formula & space group & case & theory & remark & result \\
\hline
Hf2ZrTi2N5 & R3m & Sn substituting for Zr, 1 in 4 & DFT-r2SCAN & doubtful: it includes the strain energy of another functional's geometry & substitutional energy 6.78 eV \\
SnSi₂Ge₃ & P3m1 & neutral germanium on the silicon site (Ge_{Si}) (site 1 of 2), 24-atom cell & DFT-r2SCAN & - & DOS near EF (about ±0.4 eV) 0.055 states/eV per atom \\
CdZn₂Se₃ & Imm2 & - & PBE0@PBE & - & calculated band gap 2.40 eV \\
NbWS3Se & Cm & sheet, 2 layers & PBE+D3(BJ) & - & cleavage energy Ecl 0.65 J/m^2 \\